Simulation summary

monoclinic In2Ge2O7, Be-for-In substitution, 1-in-6 replacement | PBEsol | substitution energy 0.9 eV
Ca3WN3 (space group P63/m), C substituting for N, 1 in 12 | HSE06 | substitution energy 1.9 eV
ferroelectric LiTaO3 (space group R3c), Ca substituting for Li, 1 in 8 | r2SCAN (remark: doubtful) | substitution energy -0.2 eV
L12 Pt3Ag (space group Pm-3m), Ta-for-Pt substitution, 1-in-24 replacement | MS-B86bl (remark: doubtful: it includes the strain energy of another functional's geometry) | substitution energy -2.3 eV